According to r²SCAN with spin–orbit coupling, triclinic Sn2CaS5 in P-1 has a valence spin splitting of 0.00 meV, a valence spin splitting coefficient α of 0.00 eV Å, a conduction spin splitting of 0.00 meV and a conduction spin splitting coefficient α of 0.00 eV Å.

According to r²SCAN with spin–orbit coupling, tetragonal BiYO4 in I4_1/a has a valence spin splitting of 0.00 meV, a valence spin splitting coefficient α of 0.00 eV Å, a conduction spin splitting of 0.00 meV and a conduction spin splitting coefficient α of 0.00 eV Å.

According to r²SCAN with spin–orbit coupling, C2H2AgN3 in P-1 has a valence spin splitting of 0.00 meV, a valence spin splitting coefficient α of 0.00 eV Å, a conduction spin splitting of 0.00 meV and a conduction spin splitting coefficient α of 0.00 eV Å.

At the r²SCAN with spin–orbit coupling level, Ba2(O2)F2 in C2/m shows a valence spin splitting of 0.00 meV, a valence spin splitting coefficient α of 0.00 eV Å, a conduction spin splitting of 0.00 meV and a conduction spin splitting coefficient α of 0.00 eV Å.

According to r²SCAN with spin–orbit coupling, tetragonal Mg2Cs3Br5Cl2 in I4/mmm has a valence spin splitting of 0.00 meV, a valence spin splitting coefficient α of 0.00 eV Å, a conduction spin splitting of 0.00 meV and a conduction spin splitting coefficient α of 0.00 eV Å.

According to r²SCAN with spin–orbit coupling, trigonal Bi3Ag25O18 in P-3 has a valence spin splitting of 0.00 meV, a valence spin splitting coefficient α of 0.00 eV Å, a conduction spin splitting of 0.00 meV and a conduction spin splitting coefficient α of 0.00 eV Å.

According to r²SCAN with spin–orbit coupling, triclinic C21H16ClNO in P-1 has a valence spin splitting of 0.00 meV, a valence spin splitting coefficient α of 0.00 eV Å, a conduction spin splitting of 0.00 meV and a conduction spin splitting coefficient α of 0.00 eV Å.

According to r²SCAN with spin–orbit coupling, monoclinic ThLi2K2S4 in C2/m has a valence spin splitting of 0.00 meV, a valence spin splitting coefficient α of 0.00 eV Å, a conduction spin splitting of 0.00 meV and a conduction spin splitting coefficient α of 0.00 eV Å.

At the r²SCAN with spin–orbit coupling level, triclinic C22H40N14S4 in P-1 shows a valence spin splitting of 0.00 meV, a valence spin splitting coefficient α of 0.00 eV Å, a conduction spin splitting of 0.00 meV and a conduction spin splitting coefficient α of 0.00 eV Å.

At the r²SCAN with spin–orbit coupling level, tetragonal SnBe2SiP4 in I-4 shows a valence spin splitting of 0.00 meV and a conduction spin splitting of 0.00 meV.

According to r²SCAN with spin–orbit coupling, monoclinic C13H11ClO3 in P2_1 has a valence spin splitting of 0.00 meV and a conduction spin splitting of 0.00 meV.

At the r²SCAN with spin–orbit coupling level, triclinic AgH3C5O3S in P-1 shows a valence spin splitting of 0.00 meV, a valence spin splitting coefficient α of 0.00 eV Å, a conduction spin splitting of 0.00 meV and a conduction spin splitting coefficient α of 0.00 eV Å.

According to r²SCAN with spin–orbit coupling, CeOBr2 in P63/mmc has a valence spin splitting of 0.00 meV, a valence spin splitting coefficient α of 0.00 eV Å, a conduction spin splitting of 0.00 meV and a conduction spin splitting coefficient α of 0.00 eV Å.

According to r²SCAN with spin–orbit coupling, triclinic C8H7Cl2N3S in P-1 has a valence spin splitting of 0.00 meV, a valence spin splitting coefficient α of 0.00 eV Å, a conduction spin splitting of 0.00 meV and a conduction spin splitting coefficient α of 0.00 eV Å.

According to r²SCAN with spin–orbit coupling, monoclinic Cd2RaRb2O4 in C2/m has a valence spin splitting of 0.00 meV, a valence spin splitting coefficient α of 0.00 eV Å, a conduction spin splitting of 0.00 meV and a conduction spin splitting coefficient α of 0.00 eV Å.

At the r²SCAN with spin–orbit coupling level, orthorhombic indium tungstate shows a valence spin splitting of 0.00 meV, a valence spin splitting coefficient α of 0.00 eV Å, a conduction spin splitting of 0.00 meV and a conduction spin splitting coefficient α of 0.00 eV Å.